crystal & system & theory & remark & shortest O–Si bond [Å] & distance from O to its farthest bonded Si neighbor [Å] & interatomic distance of the O-Hf bond (substrate to adsorbate) [Å] \\
\hline
amorphous SiO2 with 4.1 Si-CH3 per nm² & surface O atom (bonded to 2 Si, and to Hf of the adsorbate; 1.5 Å below the adsorbate-free surface's top heavy atom) beside intact adsorbed Hf(OEt)4, coverage 0.34 per nm² & r2SCAN+rVV10 & one small patch, and a learned potential made the glass & 1.62 & 1.64 & 2.65 \\